Simulation summary

DFT (PBEsol) gives sulfur occupying nickel sites at a Σ7 (321)/[-111] symmetrical tilt boundary in NiAl with the CsCl structure (solute concentration per unit boundary area: 1.09 nm⁻²) (remark: not checked against measurements) a segregation energy relative to the equivalent site in bulk NiAl (negative if bound), most stable site of -1.44 eV.
CCSD(T)//ωB97X-D3(BJ) predicts that the gas-phase ion-pair formation e⁻ + IrMeF → IrF⁻ + CH3⁺ + e⁻ (remark: not checked against measurements; a ground state's spin is unsure) has a thermochemical onset at 0 K of 10.80 eV.
optB88-vdW//rev-vdW-DF2 gives the reaction TiCp(NH)Cl2* → TiCpCl2* + NH* on N/Ti-terminated TiN(100) (remark: the same calculation in rev-vdW-DF2 missed its lab check; a lower path, on which other bonds change too, may exist; a much lower path may exist) a forward activation barrier from the adsorbed reactant of 1.97 eV.
PBE0-D3(BJ)//ωB97X-D3(BJ) (ωB97X-V for some structures) predicts that the gas-phase oxidative addition of NH3 to Ru(dmbd)(CO)2 to give RuH(dmbd)(NH2)(CO)2 (dmbd: 2,3-dimethylbutadiene) (remark: the same calculation in ωB97M-V missed its lab check on transition metals' reaction enthalpies; a species has a lower, rearranged form) has a molar reaction enthalpy Δ_rH at T = 298 K of 43.3 kJ/mol.
optB88-vdW//r2SCAN+rVV10 gives an inhibitor layer of butanethiol (bound by BuSH + NH2* → C4H9S* + NH3) on a-Si3N4 surface bearing 4.3 NH2 groups and 4.3 NH groups per nm² (1.16 nm² of surface per supercell) (remark: r2SCAN+rVV10 missed its lab check on layers' densities and losses; one patch of a glass that a learned potential made; the slab has a lower form; this layer may not form) a reaction energy per newly adsorbed molecule as the surface density rises from 0 to 0.9 molecules/nm² of -0.48 eV, a reaction energy per newly adsorbed molecule as the surface density rises from 0.9 to 1.7 molecules/nm² of -0.48 eV, a reaction energy per newly adsorbed molecule as the surface density rises from 1.7 to 2.6 molecules/nm² of -0.56 eV and a reaction energy per newly adsorbed molecule as the surface density rises from 2.6 to 3.4 molecules/nm² of -0.07 eV.
r2SCAN+rVV10 gives the etch step F2(g) → F (on a further Ge) + F (on its neighbour Ge and a further Ge), with the surface's Ge-Ge parted (the first reaction of F2 near the Si-Ge back bond of (*Ge)2SiF2; once the site has reacted with 1 F2) on Si0.5Ge0.5(100) 2×1 with a single F bonded to each dimer atom (at a site where one Ge atom starts bonded to Si at 2.37, Ge at 2.43, Ge at 2.44, Ge at 2.44 Å, 1.22 nm² cell) (remark: not checked against measurements; one random arrangement of the alloy) an adsorption energy E_ads prior to reaction, with negative values for exothermic adsorption of -0.23 eV and a ΔE from the separated reactants to the product of -4.68 eV.
HISS predicts that a vacancy of Si in 4H-SiC (P63mc) (on the hexagonal site of Si, net spin 2 μB at charge 0 and 3 μB at charge -1, in a metastable form at charge 0) (remark: may be a broken-symmetry spin state) has a generalised configuration coordinate offset ΔQ between the 0 and -1 charge states of 0.68 amu^½ Å and a maximum ionic displacement between the 0 and -1 charge states of 0.06 Å.
r2SCAN+rVV10 gives Al-doped polar orthorhombic ZrO2 (Pca2₁) with Al on 6.25% of cation sites and charge-compensating vacancies on 1.56% of O sites ((001) layer biaxially strained by -2%, one Zr30Al2O63 quasirandom cell, no configurational averaging) an effective coordination number of aluminum of 5.2, a mean bond length at Al sites of 1.905 Å, an effective coordination number of zirconium of 6.6, a mean bond length at Zr sites of 2.127 Å, an effective coordination number of oxygen of 3.3 and a mean bond length at O sites of 2.109 Å.
r2SCAN+rVV10 predicts that a Ga dangling bond back-bonded to three N atoms near the Al2O3/Al0.25Ga0.75N(0001) interface (0.9 Å into the Al0.25Ga0.75N from interface 1, the Ga face, (0001), of Al0.25Ga0.75N against Al2O3, total charge 0, reaction: Ga-H + H2O → Ga-OH + H2) (remark: one path at one site in one model; not checked against measurements) has an energy of the initial state with respect to a lone neutral passivated site and a free H2O molecule of 0.16 eV and a saddle-point energy measured from the neutral passivated site and a gas-phase H2O molecule at infinite separation of 0.93 eV.
rev-vdW-DF2 predicts that the band of the O-H stretch of weakly hydrogen-bonded OH bonded to three Mg (one mode per cell) at the reacting site after the step O-H* + MoO2Cl2 → O-MoO2Cl* + HCl on hydroxylated MgO(111), with 13.1 bridging OH per nm² (computational cell 0.9 nm² in area) (remark: not checked against measurements; the product may have lower forms) has an integrated IR absorption intensity per cell, polarised along the surface normal of 61 km/mol.
r2SCAN+rVV10 predicts that the reaction Si-O + HCl → Si-Cl + H-O of one molecule with one Si-O bond in organosilicate glass (SiCOH) with one methyl group to each Si (modelled as Si22C22O33H66) (at one 1.64 Å bond picked for a low transition state, with the attacked Si bonded to O at 1.62, O at 1.64, O at 1.65 and C at 1.84 Å, and the leaving O to 2 Si at an angle of 127° to the bond, in the product) (remark: the glass is a bond-switching model) has a partial charge of the attacked silicon from Bader analysis of 3.06 e, a leaving O Bader charge of -1.45 e, a QTAIM charge of the molecule's Cl atom of -0.78 e and a Bader charge on the transferred H atom of 0.62 e.
PBE0-D3(BJ)//ωB97X-D3(BJ) predicts that the gas-phase reaction e + RhF → Rh⁺ + F + 2e (remark: not checked against measurements; an atom's spin-orbit lowering may be too small) has a thermochemical onset at 0 K of 11.37 eV.